Relaxed structures from a DFT study of the reaction Rh(MeCp)(chd)* → Rh(MeCp)* + chd* on Rh(211) precovered with 7.9 O per nm²

They can include metastable forms and reference structures, such as a clean host or a free molecule. Learned potentials proposed many of the starting structures, and made any amorphous part.

A slab (O14Rh120), relaxed in rev-vdW-DF2 with the first 60 atoms held:
134
Lattice="13.4753 0 0 -2.6951 13.2031 0 0 0 27.5" pbc="T T F"
Rh 6.738 0 6
Rh -0.27 1.32 6
Rh 6.199 2.641 6
Rh -0.808 3.961 6
Rh 5.66 5.281 6
Rh -1.347 6.601 6
Rh 5.121 7.922 6
Rh -1.887 9.242 6
Rh 4.582 10.562 6
Rh -2.426 11.883 6
Rh 2.156 0.44 6.778
Rh 8.624 1.76 6.778
Rh 1.617 3.081 6.778
Rh 8.085 4.401 6.778
Rh 1.078 5.721 6.778
Rh 7.546 7.042 6.778
Rh 0.539 8.362 6.778
Rh 7.007 9.682 6.778
Rh 0 11.002 6.778
Rh 6.468 12.323 6.778
Rh 11.05 0.88 7.556
Rh 4.043 2.2 7.556
Rh 10.511 3.521 7.556
Rh 3.504 4.841 7.556
Rh 9.972 6.161 7.556
Rh 2.965 7.482 7.556
Rh 9.433 8.802 7.556
Rh 2.426 10.122 7.556
Rh 8.894 11.443 7.556
Rh 1.887 12.763 7.556
Rh 0 0 8.334
Rh 6.468 1.32 8.334
Rh -0.539 2.641 8.334
Rh 5.929 3.961 8.334
Rh -1.078 5.281 8.334
Rh 5.39 6.601 8.334
Rh -1.617 7.922 8.334
Rh 4.851 9.242 8.334
Rh -2.156 10.562 8.334
Rh 4.312 11.883 8.334
Rh 8.894 0.44 9.112
Rh 1.887 1.76 9.112
Rh 8.355 3.081 9.112
Rh 1.347 4.401 9.112
Rh 7.816 5.721 9.112
Rh 0.808 7.042 9.112
Rh 7.277 8.362 9.112
Rh 0.27 9.682 9.112
Rh 6.738 11.002 9.112
Rh -0.269 12.323 9.112
Rh 4.312 0.88 9.89
Rh 10.78 2.2 9.89
Rh 3.773 3.521 9.89
Rh 10.241 4.841 9.89
Rh 3.234 6.161 9.89
Rh 9.702 7.482 9.89
Rh 2.695 8.802 9.89
Rh 9.163 10.122 9.89
Rh 2.156 11.443 9.89
Rh 8.624 12.763 9.89
Rh 6.188 2.625 10.628
Rh 12.105 6.615 10.646
Rh 5.118 7.906 10.633
Rh 4.58 10.545 10.627
Rh 11.03 11.897 10.643
Rh 4.043 13.189 10.618
Rh 13.182 1.352 10.659
Rh 12.637 3.977 10.697
Rh 5.642 5.249 10.675
Rh 11.567 9.273 10.664
Rh 2.141 0.449 11.39
Rh 8.624 1.739 11.41
Rh 8.055 4.373 11.411
Rh 7.522 7.019 11.403
Rh 0.528 8.372 11.398
Rh 7.004 9.662 11.397
Rh 6.464 12.301 11.391
Rh 1.591 3.077 11.454
Rh 1.028 5.735 11.451
Rh -0.038 11.006 11.475
Rh 11.046 0.871 12.185
Rh 4.034 2.182 12.174
Rh 10.495 3.51 12.177
Rh 3.491 4.849 12.156
Rh 9.948 6.146 12.18
Rh 2.97 7.496 12.157
Rh 9.421 8.784 12.164
Rh 2.439 10.121 12.16
Rh 8.878 11.421 12.185
Rh 1.891 12.758 12.157
Rh 6.497 1.223 12.927
Rh 13.437 0.085 12.961
Rh 5.373 6.55 13.018
Rh 11.809 8.011 12.969
Rh 4.865 9.199 13.01
Rh 4.335 11.826 12.981
Rh -0.526 2.722 13.074
Rh 5.94 3.884 13.071
Rh 12.363 5.386 13.099
Rh 11.281 10.669 13.111
Rh 8.845 0.326 13.713
Rh 8.335 2.969 13.701
Rh 7.762 5.659 13.675
Rh 7.188 8.265 13.726
Rh 6.688 10.92 13.669
Rh 1.302 4.48 13.755
Rh -0.242 12.405 13.815
Rh 1.933 1.881 13.884
Rh 0.805 7.123 13.857
Rh 0.28 9.826 13.869
Rh 3.29 6.263 14.504
Rh 2.837 8.903 14.521
Rh 2.354 11.536 14.49
O 1.015 0.322 14.602
Rh 4.609 1.013 14.643
Rh 3.821 3.729 14.639
Rh 9.811 7.248 14.593
O -0.632 8.259 14.614
Rh 9.095 9.888 14.62
Rh 8.73 12.519 14.604
Rh 10.79 2.053 14.743
Rh 10.058 4.647 14.687
O 5.566 2.849 14.784
O 11.375 6.025 14.816
O 10.316 11.338 14.833
O 12.535 2.696 14.948
O 9.947 0.357 15.338
O 8.311 8.278 15.345
O 2.344 4.737 15.397
O 1.031 12.683 15.379
O 3.094 2.094 15.514
O 9.207 3.115 15.47
O 2.049 7.394 15.481
O 1.546 10.049 15.466
